Computed values

Calculations on In2SeS in R3m with r²SCAN+D3(BJ) yield a theoretical band gap E_g of 0.89 eV. Calculations on Sr2ZrTiO6 in P4mm with r2SCAN yield a theoretical band gap E_g of 2.99 eV. With PBE, we obtain for SnGeO4 in P21/c a theoretical band gap E_g of 0.63 eV. Calculations on the hafnium titanium nitride HfTi2N3 in I4/mmm with PBE yield a theoretical band gap E_g of 0.00 eV. With PBE+D3, we obtain for Heusler InCu2Lu a theoretical band gap E_g of 0.00 eV. Calculations on the (110) surface of MnFe2Co in P4mm (8.0 Å film) with r2SCAN yield a theoretical band gap E_g of 0.00 eV. Calculations on MgO in Fm-3m with HSE06@PBE yield a theoretical band gap E_g of 6.47 eV. When it is measured, the band gap is 8.0 eV (rock-salt, approximate value). Calculations on a sheet of Sb2S3 in Pnma (1 layer) with HSE06@PBE yield a theoretical band gap E_g of 1.78 eV. In experiments on bulk Sb2S3 (Pnma), the band gap is 1.7 eV (0 K). With PBEsol, we obtain for MgH2MoO5 in P-1 a theoretical band gap E_g of 4.03 eV. With PBE0@PBE, we obtain for an atomically thin sheet of tungsten molybdenum oxide WMoO6 in Pm (1L) a theoretical band gap E_g of 3.44 eV. With PBE, we obtain for a Ga2InPSb2(11-20) slab in P3m1 (4.3 Å thick film) a theoretical band gap E_g of 1.32 eV. With PBE+D3(BJ), we obtain for a GeSiO4(001) slab in P2_1 (14.1 Å thick film) a theoretical band gap E_g of 2.88 eV.